Calculated properties

## ReO3-type AlF3, neutral He interstitial defect, periodic cell with 64 atoms
DFT-r2SCAN results
largest host-atom relaxation distance: 0.008 Å

## CrAl7 in Fm-3m, neutral N interstitial, 32-atom cell
DFT-PBEsol results
D(E) averaged from about 0.4 eV below to about 0.4 eV above EF: 0.482 states/eV per atom
degree of spin polarisation around EF: -1.41 %
largest atomic spin magnetic moment: 2.553 μB

## Ga2AlN2As in Imm2
MACE-MPA-0 (machine-learned potential) results
remark: doubtful: it relaxed to a cell whose proportions differ from the given one's by over 8%
E_f: -0.46 eV atom⁻¹

## Sr3MgIn2 in P4/mmm, (110) surface, 11.5 Å film
DFT-HSE06 results
work function φ: 2.82 eV

## (11-20)-oriented RuIr2Si2 surface in P-3m1, 11.9-Å-thick slab
vdW-DF-C09 results
D(E) averaged from about 0.2 eV below to about 0.2 eV above EF: 0.724 states/eV per atom

## AgCrP2S6 in P2/c, 2D form, 1-layer-thick film
r2SCAN+rVV10 results
remark: not the ground state
average nearest-neighbor distance: 2.126 Å
vertical height h between the lowest and highest atoms: 3.742 Å
unit cell dimension a: 5.927 Å
lattice parameter b: 10.54 Å

## MgSc4PtCu2 in R-3m
DFT-r2SCAN results
unit cell dimension a: 4.695 Å
unit-cell edge length c: 23.29 Å

## MgCd2SeTe2 in P3m1, Sb at the Te position (site 4 of 4), on 1 of 12 sublattice sites
DFT-PBEsol results
remark: doubtful: the moment doesn't fit the electron count, so bands are partly filled on this k-mesh
total spin magnetic moment of the cell: 0.555 μB
largest atomic spin magnetic moment: 0.112 μB

## In2Ga2SSe3 in P3m1, neutral Se-site vacancy (site 5 of 6), periodic cell with 48 atoms
HISS results
calculated largest gap near EF: 1.172 eV
calculated energy gap between occupied and unoccupied states: 1.172 eV

## InSb2O4Cl in P4/mmm
DFT-r2SCAN results
median of the energy distribution of optical transitions: 6.439 eV

## YCu4P2 in P42/mnm, (001) surface, 9.4 Å film
DFT-PBEsol results
γ_surf: 1.46 J/m²

## Zn3Mo2O9 in P2_1/m, Cu at the Zn position (site 3 of 3), on 1 of 6 sublattice sites
B1WC results
remark: doubtful
calculated largest gap near EF: 2.834 eV

## Sc3Zn2Ga in P4/mmm
SevenNet-l3i5 (machine-learned potential) results
C44: 34.37 GPa
ν_VRH: 0.351
polycrystalline P-wave velocity: 4.576 km/s
polycrystalline transverse sound velocity: 2.190 km/s
Debye temperature ΘD from the average sound velocity: 275.9 K

## Ga5Al3As6Sb2 in Pm, neutral As-site vacancy (site 6 of 6), periodic cell with 32 atoms
DFT-r2SCAN results
remark: doubtful
total spin magnetic moment of the cell: 0.333 μB
largest atomic spin magnetic moment: 0.045 μB

## (10-10)-oriented La3Pd2CuIn3 surface in P-62m, 19.7-Å-thick slab
DFT-PBEsol results
D(E) averaged from about 0.2 eV below to about 0.2 eV above EF: 0.760 states/eV per atom

## In3AlP2Sb2 in Amm2
DFT-r2SCAN results
unit cell dimension a: 4.346 Å
lattice parameter b: 8.618 Å
unit-cell edge length c: 12.27 Å

## (0 1 0)-oriented Y2Ni2Ga surface in Immm, 13.2-Å-thick slab
DFT-HSE06 results
remark: doubtful: it includes the strain energy of another functional's geometry
γ_surf: 1.40 J/m²

## Fe4Co5Ni7 in P2/m, neutral Fe-site vacancy (site 3 of 4), periodic cell with 32 atoms
r2SCAN+rVV10 results
D(E) averaged from about 0.4 eV below to about 0.4 eV above EF: 0.712 states/eV per atom
degree of spin polarisation around EF: -62.82 %
total spin magnetic moment of the cell: 48.4 μB
largest atomic spin magnetic moment: 3.088 μB

## CaGeO3 perovskite in Pnma, (100) surface, 8.0 Å film
DFT-PBEsol results
γ_surf: 1.22 J/m²

## Bi2Sb2Se3Te3, neutral Sb-on-Te antisite (6-fold site) in a sheet, periodic cell with 20 atoms
HISS results
E_vac − E_CBM: 5.17 eV

## Bi2O2Te in I4/mmm, Y at the Bi position, on 1 of 10 sublattice sites
DFT-PBEsol results
D(E) averaged from about 0.4 eV below to about 0.4 eV above EF: 0.048 states/eV per atom

## Li2BaCd2SiGe in C2/m
PET-OMat-S (machine-learned potential) results
bulk modulus: 38 GPa

## β-OsP4
DFT-HSE06 results
calculated Eg: 2.03 eV
measured: band gap 0.6 eV (h, triclinic, powder, 450 to 500 K, thermal gap, twice the resistivity activation energy, resistivity vs temperature)

## Cd5SSe2Te2 in Cm
PET-MAD-S 1.6 (machine-learned potential) results
E_f: -0.69 eV atom⁻¹